{"compound": "InGaZnO₄ in the amorphous state", "system": "Zn atom (bonded to 4 O; to 5 O without the defect; 1.80 Å from the defect) at an O vacancy (charge 0; the missing O was bonded to 1 In and 3 Zn; nearest metals In at 1.6 Å, Zn at 1.8 Å, Zn at 2.2 Å, Zn at 2.6 Å and In at 3.2 Å)", "method": "r²SCAN", "remark": "not checked against measurements; a learned potential made the glass; with the core hole its sign may differ", "initial-state Zn 1s binding-energy shift (relative to its element's mean in the defect-free film) [eV]": 0.50, "initial-state Zn 1s binding-energy shift (relative to the same atom without the defect) [eV]": 0.95}
{"compound": "amorphous In-Ga-Zn oxide (In:Ga:Zn = 1:1:2)", "system": "Zn atom (bonded to 3 O; to 4 O without the defect; 2.17 Å from the defect) at an O vacancy (charge 0; the missing O was bonded to 1 In, 1 Ga and 2 Zn; nearest metals In at 1.5 Å, Zn at 2.2 Å, Zn at 2.3 Å, Ga at 2.7 Å and Zn at 3.5 Å)", "method": "r²SCAN", "remark": "not checked against measurements; a learned potential made the glass; with the core hole its sign may differ", "initial-state Zn 1s binding-energy shift (relative to its element's mean in the defect-free film) [eV]": 0.65, "initial-state Zn 1s binding-energy shift (relative to the same atom without the defect) [eV]": 0.48}
{"compound": "amorphous oxide of In and Zn in the atomic ratio 1:3", "system": "Zn atom (bonded to 4 O; 3.96 Å from the defect) at an O vacancy holding one H (charge +1; as H on metal; the missing O was bonded to 1 In and 3 Zn; nearest metals Zn at 2.0 Å, Zn at 2.0 Å, In at 2.4 Å, Zn at 2.4 Å and Zn at 3.2 Å)", "method": "r²SCAN", "remark": "not checked against measurements; a learned potential made the glass; without the cell's charged background, about 0.2 eV higher per unit of positive charge; with the core hole its sign may differ", "initial-state Zn 1s binding-energy shift (relative to its element's mean in the defect-free film) [eV]": -0.06, "initial-state Zn 1s binding-energy shift (relative to the same atom without the defect) [eV]": 0.11}